First-principles data

Calculations on HfTiNiRh (F-43m) with r2SCAN yield an interband contribution to ε$_{2}$ at 3 eV of 16 and an interband contribution to ε$_{2}$ at 5 eV of 13.

Calculations on YSc$_{2}$Pd$_{2}$ (No. 127) with r2SCAN yield a principal EFG component V$_{zz}$ at the Y site of 4.20 ×10²¹ V/m², a η of the EFG at Y of 0.00, a principal EFG component V$_{zz}$ at the Sc site of 3.04 ×10²¹ V/m², a η of the EFG at Sc of 0.70, an unsigned quadrupole coupling constant (QCC) of Sc of 16.2 MHz and a Sc NQR frequency ν$_{NQR}$ (highest line) of 3.29 MHz.

As measured, RhAs2 (P21/c) has an optical gap of 1.15 eV (300 K, direct) and an optical gap of 1.15 eV (powder, 298 K, diffuse reflectance). With HSE06, we obtain for rhodium diarsenide (RhAs$_{2}$) (No. 14) a theoretical minimum direct band gap of 0.76 eV and a theoretical SOC-corrected band gap of 0.69 eV.

Calculations on Ti$_{3}$ZnCN (No. 164) with r2SCAN yield a ρλ product along the least favorable axis of 76.1 ×10⁻¹⁶ Ω m².